Calculated properties

Crystal & Space group & Method & Shear modulus [GPa] & Young's modulus [GPa] & experiment \\
\hline
trigonal MgPbTeO6 & P-31c & r²SCAN+rVV10 & 61 & 157 & - \\
hexagonal Mo4NiS8 & P63mc & r2SCAN & 50 & 126 & - \\
hexagonal Mo3Zn2O8 & P63mc & r2SCAN & 75 & 198 & - \\
monoclinic ZnCdCa3As2S2 & P21/m & r²SCAN+rVV10 & 40 & 98 & - \\
orthorhombic CdHgOSe & Pca21 & r2SCAN & 14 & 39 & - \\
HfNi4Cd & F-43m & r2SCAN & 84 & 219 & - \\
hexagonal Ir4Os2Cr & P63/mmc & r2SCAN & 204 & 507 & - \\
monoclinic Si3N4 & C2/m & r2SCAN & 99 & 235 & Si3N4 (P63/m): shear modulus = 121 GPa (ceramic, hot-pressed NC-132, with sintering additive, uncorroded); Si3N4 (phase not stated): Young's modulus = 310 GPa (bulk ball) \\
hexagonal GaInTeSe & P-6m2 & r²SCAN+rVV10 & 16 & 40 & - \\
triclinic MoZr2Y12CaO24 & P-1 & r2SCAN & 61 & 159 & - \\
Pd4In3Sn & R3 & PBEsol & 46 & 124 & - \\
Ba3Ca4H12Cl2 & P-6 & r2SCAN & 27 & 65 & - \\
CaAg9Au17 & Imm2 & r2SCAN & 21 & 60 & - \\
cubic Lu4C3 & I-43d & r²SCAN+rVV10 & 49 & 127 & - \\
monoclinic AlIn5Ba6K6P12 & P2/c & r²SCAN+rVV10 & 14 & 36 & - \\
orthorhombic Mg4CsB3N6 & Immm & r2SCAN & 26 & 70 & - \\